LDA predicts that a freestanding sheet of CrSbS3 (+1.2% biaxial strain in its plane) has a net spin moment of 0.6 μB per atom.
BLYP gives bcc Fe in Im-3m a net spin moment of 2.2 μB per atom. As measured, it has a saturation moment per atom of 2.22 μB (ground state).